First-principles data

MS-PBEl run on Ba₆Mn₂N₆O (space group No. 148) (remark: doubtful: it includes the strain energy of another functional's geometry) finished: formation energy = -0.87 eV per atom
MACE-MPA-0 (machine-learned potential) run on Au₆GeSO₈ (space group No. 141) finished: formation energy = -0.60 eV per atom
r2SCAN+D3(BJ) run on C₁₂H₁₂Br₂Cl₂AuN₂ (space group No. 2), under uniaxial strain of +1.2% in the [100] direction finished: calculated band-gap energy = 0.00 eV
r2SCAN+rVV10 run on TiWNiCu (space group No. 6) finished: average DOS within approximately ±0.2 eV of the Fermi level = 0.616 states/eV per atom
LAK run on K₂Au (space group No. 191), keeping the K₂Cu lattice finished: average DOS within approximately ±0.2 eV of the Fermi level = 0.369 states/eV per atom, mean Fermi velocity ⟨vF⟩ = 6.446 10⁵ m/s
HSE06 run on Zr₄Au₄AlGa₃ (space group No. 215), under uniaxial strain of +3% in the [001] direction finished: calculated direct band gap = 0.816 eV, median optical transition energy = 3.069 eV, strain energy = 6.365 meV/atom, uniaxial stress (tension positive) = 3.295 GPa
r²SCAN run on Zr6GeSb2 (space group P-62c) (remark: doubtful: a label or description may not fit the structure that was computed) finished: ΔE relative to the P6̄2m ordered structure (50% unlike pairs) = 84.30 meV/atom
GGA-PBEsol run on Nb₂SN (space group No. 194) finished: ρ = 7.298 g cm⁻³, average nearest-neighbour interatomic distance = 2.275 Å, unit-cell parameter a = 3.278 Å, lattice constant c = 11.34 Å, average distance from the N site to its 6 nearest neighbors = 2.167 Å
HSE06+D3(BJ) run on Sn₃S₅Te (space group No. 156) finished: average DOS within approximately ±0.2 eV of the Fermi level = 0.103 states/eV per atom
HSE06 run on tin dioxide (space group No. 62) finished: calculated band-gap energy = 2.67 eV [observed: SnO2 (tetragonal): band gap = 3.6 eV (bulk value)]
SevenNet-l3i5 (machine-learned potential) run on Mn₃Fe₇Pt₂Pd₂ (space group No. 99) (remark: not the ground state) finished: formation energy = -0.16 eV per atom
GGA-PBEsol run on SrAgAs (space group No. 109) finished: formation energy = -0.74 eV per atom